We ran DFT (LDA) on the neutral Se self-interstitial in Cd<sub>6</sub>S<sub>2</sub>Se<sub>3</sub>Te (P3m1, No. 156) (pure-element reservoirs, 48-atom supercell) (remark: doubtful: it includes the strain energy of another functional's geometry) and found that its formation energy E<sub>f</sub> is 1.17 eV.
When Sc<sub>14</sub>Hf<sub>14</sub>Ir<sub>19</sub>Pd<sub>2</sub> (P1, No. 1) (dopants far apart) is calculated with DFT (PBEsol) (remark: doubtful: the cells may differ in a second way, such as a distortion that only some of them made, so their differences needn't come from the stated change), the pair interaction energy E<sub>int</sub> (negative values indicate attraction) is -0.115 eV.
We ran hybrid DFT (HSE06) on a sheet of Cu2MoSe4 (P-42m) (1 layer) and found that its electron affinity (EA) is 4.16 eV.
We ran HISS on a (11-20) slab of Mg<sub>2</sub>NiSi (P6<sub>3</sub>/mmc, No. 194) (film 8.2 angstroms in thickness) (remark: doubtful) and found that its work function Φ is 4.10 eV.
When Au incorporated on the Pt sublattice in Pt<sub>2</sub>Si<sub>3</sub> (P6<sub>3</sub>/mmc, No. 194) (sublattice concentration 1/16) is calculated with r²SCAN+rVV10, the substitution energy E<sub>sub</sub> is 1.93 eV.
When Fe incorporated on the Mn sublattice (site 2 of 4) in Mn<sub>13</sub>Si<sub>3</sub> (Pm-3m, No. 221) (sublattice concentration 1/26) is calculated with PBEsol+DMFT, the maximum PM-phase persistent d-shell moment is 2.504 μB and the maximum equal-time d-shell moment is 2.906 μB.
We ran HSEsol on a (001) slab of trirutile NiTa<sub>2</sub>O<sub>6</sub> (film 13.5 angstroms in thickness) and found that its largest single-site spin moment (m<sub>max</sub>) is 1.751 μB.
We ran r²SCAN+rVV10 on Sb incorporated on the Te sublattice (site 4 of 4) in NbWMo<sub>2</sub>Te<sub>8</sub> (P-6m2, No. 187) (sublattice concentration 1/32) (remark: doubtful: the cells may differ in a second way, such as a distortion that only some of them made, so their differences needn't come from the stated change) and found that its electronic density of states near the Fermi level (within about 0.4 eV) is 0.379 states/eV per atom.